Calculated properties

TaNbC2 (P-6m2), (11-20) surface, 3.7 Å film by r2SCAN -> density of electronic states g(E) within roughly 0.2 eV on either side of the Fermi level 0.260 states/eV per atom
tetragonal Li₄RhH₄ (lithium rhodium hydride) (I4/m), (001) slab, 4.1 Å thick film by PBEsol -> density of electronic states g(E) within roughly 0.2 eV on either side of the Fermi level 0.240 states/eV per atom